compound & symmetry & case & functional & remark & result \\
\hline
ilmenite-type ZnSnO$_{3}$ & - & C$_{\mathrm{Zn}}$ center, 1 in 8 & HSE06 & - & substitution energy E$_{sub}$ 5.2 eV \\
MnFeAl2 & - & (110) film, about 8 Å thick & vdW-DF-C09 & - & net magnetization 0.9 μ_B/atom \\
tetragonal Y$_{4}$IrAg$_{3}$(110) slab & P4/mmm & 9.9 Å film & r2SCAN+rVV10 & - & mean density of states in a window of roughly ±0.2 eV centred on E$_{F}$ 0.717 states/eV per atom \\
stannite Cu$_{2}$HgSnSe$_{4}$ & - & Mg$_{\mathrm{Cu}}$ center, 1 in 8 & MS0 & doubtful: it includes the strain energy of another functional's geometry & substitution energy E$_{sub}$ -1.7 eV \\